## the gas-phase dissociative electron attachment e⁻ + RuCl2Br → RuClBr + Cl⁻
B2GP-PLYP-D3(BJ)//ωB97X-D3(BJ) results
remark: not checked against measurements
thermochemical onset at 0 K: -0.98 eV

## gas-phase ion-pair formation e⁻ + SiH2(nPr) → SiH(nPr)⁺ + H⁻ + e⁻
B2GP-PLYP-D3(BJ)//ωB97X-D3(BJ) results
remark: not checked against measurements
thermochemical onset at 0 K: 10.13 eV

## dissociative (e,2e) reaction of gas-phase GeF2(OH) leading to neutral GeF(OH) and the F⁺ ion
B2GP-PLYP-D3(BJ)//ωB97X-D3(BJ) results
remark: not checked against measurements
thermochemical onset at 0 K: 20.31 eV

## electron-impact ion-pair formation from gas-phase WClBr2 giving WClBr⁺ and Br⁻
B2GP-PLYP-D3(BJ)//ωB97X-D3(BJ) results
remark: not checked against measurements
thermochemical onset at 0 K: 8.52 eV

## electron-impact cracking of RuF2Cl2 gas to RuF2Cl⁺ + Cl + 2e⁻
PBE0-D3(BJ)//ωB97X-D3(BJ) results
remark: not checked against measurements; a ground state's spin is unsure
thermochemical onset at 0 K: 12.38 eV

## process e⁻ + RuF(CO) → RuF⁻ + CO (DEA, gas phase)
PBE0-D3(BJ)//ωB97X-D3(BJ) results
remark: not checked against measurements
thermochemical onset at 0 K: 0.93 eV

## gas-phase dissociative ionization e⁻ + GaMe(tBu) → Ga(tBu)⁺ + CH3 + 2 e⁻
PBE0-D3(BJ)//ωB97X-D3(BJ) results
remark: not checked against measurements
thermochemical onset at 0 K: 8.17 eV

## the gas-phase ion-pair formation e⁻ + SeMe(iPr) → Se(iPr)⁻ + CH3⁺ + e⁻
B2GP-PLYP-D3(BJ)//ωB97X-D3(BJ) results
remark: not checked against measurements
thermochemical onset at 0 K: 10.53 eV

## gas-phase dissociative electron attachment e⁻ + InCpMe2 → InMe2 + Cp⁻
PBE0-D3(BJ)//ωB97X-D3(BJ) results
remark: not checked against measurements
thermochemical onset at 0 K: 0.79 eV

## gas-phase dissociative electron attachment e⁻ + RuMe3 → RuMe2⁻ + CH3
B2GP-PLYP-D3(BJ)//ωB97X-D3(BJ) results
remark: not checked against measurements; a ground state's spin is unsure
thermochemical onset at 0 K: 1.50 eV

## reaction ZrF4(NH3)(g) + e⁻ → ZrF4⁺(g) + NH3(g) + 2e⁻
r2SCAN-D4//ωB97X-D3(BJ) results
remark: not checked against measurements
thermochemical onset at 0 K: 14.40 eV

## the gas-phase dissociative electron attachment e⁻ + WHF3 → WHF2⁻ + F
PBE0-D3(BJ)//ωB97X-D3(BJ) results
remark: not checked against measurements; a ground state's spin is unsure
thermochemical onset at 0 K: 4.44 eV